compound; space group; system; measured; method; remark; result
GaVGe2; R3m, #160; -; -; DFT (LDA); -; "N(E) within ~0.2 eV of EF 0.705 states/eV per atom; mean Fermi velocity ⟨vF⟩ 4.248 10⁵ m/s"
PbAlGeH; P3m1; -1.5% uniaxial strain along [0001]; -; DFT-PBEsol; -; "strain energy 0.656 meV/atom; uniaxial tensile stress (negative in compression) -0.649 GPa"
W2MoO9; Cmmm; +1% biaxial strain in the (010) plane; -; DFT-PBEsol; doubtful: the gap is so narrow that the bands may be inverted; electron effective mass 0.22 mₑ
SiO2; P6322, #182; -; SiO2 (α-quartz, P3121): formation enthalpy = -911 kJ/mol (298 K); SevenNet-0 (machine-learned potential); -; formation enthalpy -2.84 eV per atom